MgF2 (110) surface, reaction Mg* + 2 F* + 2 pyridine(g) → Mg vacancy + MgF2(py)2(g) (py = pyridine) at a top Mg atom (originally bonded to 5 F), A = 1.58 nm² per surface cell
functional: r2SCAN+rVV10
remark: not checked against measurements
overall reaction energy per atom removed: 3.57 eV

LaF3(0001), reaction La* + 3 F* + 2 HI(g) → La vacancy + LaFI2(g) + 2 HF(g) at a top La atom (originally bonded to 9 F), 1.33 nm² cell
functional: r2SCAN+rVV10
remark: this method missed its lab check on which materials etch
overall reaction energy per atom removed: 6.36 eV

α-AlF3(01-12) with a single AlF3 ad-unit, reaction Al* + 3 F* + HCOOH(g) → AlF2(HCOO)(g) + HF(g) at the added Al atom (originally bonded to 5 F), A = 1.92 nm² per surface cell
functional: r2SCAN+rVV10
remark: this method missed its lab check on which materials etch
overall reaction energy per atom removed: 3.16 eV

fluorinated alpha-Al2O3(0001), 10.2 F/nm², reaction Al* + 3 F* + NH3(g) → Al vacancy + AlF3(NH3)(g) at a top Al atom (originally bonded to 3 F and 3 O), rebuilt surface structure, A_cell = 1.37 nm²
functional: rev-vdW-DF2//r2SCAN+rVV10
remark: not checked against measurements; the starting site has a lower form; the surface has many rebuilt forms, and lower ones may exist
overall reaction energy per atom removed: 2.32 eV

amorphous-state AlOF, reaction Al* + 3 F* + 2 CH4(g) → Al vacancy + AlF(CH3)2(g) + 2 HF(g) at a top Al atom (originally bonded to 4 F and 2 O), rebuilt surface structure, A_cell = 1.39 nm²
functional: RPBE//r2SCAN+rVV10
remark: r2SCAN+rVV10 missed its lab check on which materials etch; one site of one small amorphous model
overall reaction energy per atom removed: 6.59 eV

(01-12) GaF3 at the fivefold site, reaction Ga* + 3 F* + Hacac(g) → Ga vacancy + GaF2(acac)(g) + HF(g) at a top Ga atom (originally bonded to 5 F), A = 2.01 nm² per surface cell
functional: HSE06-D3(BJ)//r2SCAN+rVV10
remark: r2SCAN+rVV10 missed its lab check on which materials etch
overall reaction energy per atom removed: 3.16 eV

SnF4 (bulk) in I4/mmm, etch reaction SnF4(s) + CH3OH(g) → SnF3(OCH3)(g) + HF(g)
functional: HSE06-D3(BJ)//r2SCAN+rVV10
remark: only r2SCAN+rVV10 has a lab check's verdict
overall reaction energy per atom removed: 1.94 eV

fluorinated β-Ga2O3(010) with 11.6 F/nm², reaction Ga* + 3 F* + 2 CH3CN(g) → Ga vacancy + GaF3(CH3CN)2(g) at a top Ga atom (originally bonded to 3 F and 2 O), A = 1.37 nm² per surface cell
functional: r2SCAN+rVV10
remark: not checked against measurements; the surface is metastable, as it has a lower form
overall reaction energy per atom removed: 3.25 eV